When SmYO2Br2 (Imma) is calculated with rVV10, the unit cell dimension a is 5.537 angstrom, the lattice parameter b is 5.564 angstrom, the unit-cell parameter c is 16.21 angstrom, the D_calc is 5.732 g/cm^3, the ⟨d_NN⟩ is 2.576 angstrom and the shortest Sm–neighbor distance in the first coordination shell is 2.322 angstrom.

We ran LDA on LaSc2Al3N6 (P3m1) and found that its D(E) averaged from about 0.4 eV below to about 0.4 eV above E_F is 0.219 states/eV per atom.

When arsenopyrite-type FeAsTe (-1% [010] uniaxial strain) is calculated with N12, the computed electronic band gap is 0.69 eV.

We ran PET-OMAD-S+D3(BJ) (machine-learned potential) on Zn3InAlS6 (R3m) (at the lattice parameters of Zn3GaAlS6) (remark: without LO-TO splitting) and found that its highest phonon wavenumber at q = 0 (without LO–TO splitting) is 451 cm^-1.

When Cs2Y2MgZnSe6 (Amm2) is calculated with HSE, the computed lowest direct bandgap is 3.330 eV.

We ran HSE on HgMg3SeTe3 (P3m1) and found that its heat of formation is -0.92 eV atom⁻¹.

When Pd3SnSe5 (R3) is calculated with MACE-MPA-0 (machine-learned potential), the heat of formation is -0.31 eV atom⁻¹.

When BiTeF (P63mc) is calculated with optPBE-vdW, the computed lowest direct bandgap is 1.355 eV.

When RhPtCu4 (P4/mmm) is calculated with LDA, the computed electronic band gap is 0.00 eV.

When InSnBi (F-43m) is calculated with PBEsol+D3(BJ), the D(E) averaged from about 0.2 eV below to about 0.2 eV above E_F is 0.397 states/eV per atom, the avg. Fermi velocity v_F is 7.384 10⁵ m/s, the single-crystal elastic constant C11 is 47.90 GPa, the single-crystal elastic constant C12 is 43.02 GPa and the single-crystal elastic constant C44 is -4.84 GPa.

When Ga3Al2N5 (I-4m2) is calculated with AM05 (remark: doubtful: it includes the strain energy of another functional's geometry), the heat of formation is -0.83 eV atom⁻¹.

We ran r²SCAN on B27 titanium monosilicide (-1% isotropic strain within the (001) plane) and found that its distance from Ti to its farthest first-shell neighbor is 2.746 angstrom and its strain along the (001) plane normal is 0.507 %.